DFT results

Li2Be2PBi [P4mm]
functional: HSE06
enthalpy of formation: -0.3 eV/atom